Simulation summary

Within r2SCAN, Ag3Zn3Sn2 (space group Pm) (-0.5% biaxial strain in the (010) plane) is found to have a V/N of 18.8 A^3/atom. Within PBEsol, rhombohedral Mn3Mg2LiO8 (space group R3m) (-1.2% (0001) biaxial strain) is found to have a V/N of 9.7 A^3/atom. trigonal ordered MgS0.875Se0.125 (space group P3m1) was studied in PBEsol, where its V/N equals 22.9 A^3/atom. tetragonal Ca4PI5 (space group I4/mmm) was studied in LDA, where its V/N equals 36.5 A^3/atom.